crystal  symmetry  system  functional  remark  result
Mo$_{5}$Ge$_{3}$C  P6$_{3}$/mcm, no. 193  -  r²SCAN+rVV10+SOC  -  electronic DOS in a window of about ±0.4 eV centered on the Fermi energy 0.694 states/eV per atom
GaInSe$_{2}$  C2/m, no. 12  -  r²SCAN+D4  doubtful: it includes the strain energy of another functional's geometry  formation energy per atom -0.65 eV atom⁻¹
Al$_{5}$Co$_{6}$Ta  Cmmm, no. 65  neutral Va$_{Co}$ center (8-fold site), 36 atoms/cell  HSE06  -  electronic DOS in a window of about ±0.4 eV centered on the Fermi energy 0.287 states/eV per atom; spin polarization near E$_{F}$ 6.67 %; net spin magnetisation per cell 12.06 Bohr magnetons; largest on-site spin moment 1.140 Bohr magnetons
Mn2Fe2Ni3  I4mm  -  AM05  doubtful  electronic DOS in a window of about ±0.4 eV centered on the Fermi energy 1.256 states/eV per atom; spin polarization near E$_{F}$ 7.75 %; largest on-site spin moment 2.436 Bohr magnetons
α-MoB2  P6/mmm  -  AM05  -  electronic DOS in a window of about ±0.4 eV centered on the Fermi energy 0.486 states/eV per atom
Sn$_{2}$Pb$_{3}$SeTe$_{4}$(100)  Imm2, no. 44  slab thickness = 8.9 Å  HSE06  -  surface energy γ 0.21 J/m2
WAlO4  C2/m  P substituting for O (site 1 of 3), 6.25% P  HSE06  doubtful: the run may have ended in a false, metastable or unconverged electronic or spin state  calculated largest E$_{g}$ near the Fermi energy 0.732 eV; calculated HOMO-LUMO gap 0.000 eV; net spin magnetisation per cell 0.000 Bohr magnetons; largest on-site spin moment 0.000 Bohr magnetons
CdBa$_{2}$P$_{2}$(100)  Cmc2$_{1}$, no. 36  slab thickness = 8.9 Å  HSE06  -  E$_{vac}$ − E$_{CBM}$ 2.36 eV
zirconium(110)  Fm$\bar{3}$m, no. 225  slab thickness = 14.2 Å  HSE06  -  electronic DOS in a window of about ±0.2 eV centered on the Fermi energy 1.037 states/eV per atom
HfBiCuS$_{4}$  Imma, no. 74  Ti$_{Hf}$ center, substituted fraction x = 1/4  PBEsol  -  substitutional energy 0.80 eV
Cd5Se3Te2  I-4m2  (100) surface, 6.6 Å film  HISS  -  E$_{vac}$ − E$_{CBM}$ 3.74 eV
CrCo7  Fm-3m  neutral Cr-on-Co antisite (next to 10 Co and 2 Cr), 32-atom cell, Cr-rich  PBEsol  doubtful  formation energy E$_{f}$ 0.40 eV
Mo4Se3Te5  Pm  Al substituting for Mo (site 4 of 4), 25% Al  rev-vdW-DF2  doubtful: the moment doesn't fit the electron count, so bands are partly filled on this k-mesh  net spin magnetisation per cell 0.640 Bohr magnetons; largest on-site spin moment 0.296 Bohr magnetons
MgAg8Sn2  C2/m  (110) surface, 11.8 Å film  vdW-DF2  -  electronic DOS in a window of about ±0.2 eV centered on the Fermi energy 0.351 states/eV per atom
O1-NiO2  P-3m1  Be substituting for Ni, 1 in 9  r²SCAN+D3(BJ)  -  calculated HOMO-LUMO gap 0.000 eV
GaZnTiZr(100)  I$\bar{4}$m2, no. 119  slab thickness = 4.1 Å  vdW-DF2  doubtful: it includes the strain energy of another functional's geometry  surface energy γ 1.22 J/m2